Simulation summary

According to SevenNet-0 (machine-learned potential), Ag$_{2}$ZnI$_{4}$ (silver zinc iodide) (I$\bar{4}$) has a ΔH$_{f}$ of -0.56 eV atom⁻¹.

According to MS2, AgTi3N2 (P6_3/mmc, no. 194) (remark: doubtful: it includes the strain energy of another functional's geometry) has a ΔH$_{f}$ of -1.26 eV atom⁻¹.

At the WC level, hexagonal dicobalt germanide (P6$_{3}$/mmc) shows a ΔH$_{f}$ of -0.10 eV atom⁻¹.

At the mBEEF level, HfTiMoPt (I4/mmm) shows a ΔH$_{f}$ of -0.69 eV atom⁻¹.